formula, space group, method, result
monoclinic Y4Zr3TaAs4 (yttrium zirconium tantalum arsenide), #12, r2SCAN, crystal density 7.079 g/cc; mean distance to the closest neighbouring atom 2.886 Å; unit-cell edge length a 5.737 Å; cell length b 15.82 Å; c-axis length 5.740 Å; angle β between the conventional lattice vectors a and c 91.38 deg
tetragonal In3Ga5Sb8 (indium gallium antimonide), #119, r2SCAN, mean atomic volume 31.2 Å³ per atom